{"compound": "Ni5Ge3", "space_group": "P-62m", "method": "DFT (r2SCAN)", "bulk modulus under hydrostatic pressure [GPa]": 182, "maximum phonon frequency ω_max at the Gamma point (no NAC) [cm-1]": 346}